Calculated properties

HSE06+BSE predicts that strontium peroxide in C2/c, no. 15 (at 7.5 GPa) has a binding energy of the lowest direct exciton of 1.671 eV and a refractive index at 589 nm with excitons of 1.892.
HSE06+BSE predicts that Br1 O1 Sr1 in C2/m, no. 12 has a binding energy of the lowest direct exciton of 2.986 eV.
HSE06+BSE gives β-cristobalite AlPO4 in F-43m a binding energy of the lowest direct exciton of 1.562 eV and a refractive index at 589 nm with excitons of 1.502. Experimentally, AlPO4 (berlinite, hexagonal, P3121) has a refractive index of 1.529 (at 589 nm).
HSE06+BSE gives Rb2NaLuF6 in I4/m (remark: doubtful) a binding energy of the lowest direct exciton of 3.507 eV, an energy of the lowest bright exciton of 5.526 eV and a refractive index at 589 nm with excitons of 1.491.